At the DFT (r2SCAN) level, cubic RuPt$_{3}$ [Pm-3m] (remark: doubtful) shows an enthalpy of mixing ΔH$_{mix}$ with respect to pure Fm-3m platinum and Fm-3m ruthenium of 37.57 meV atom⁻¹.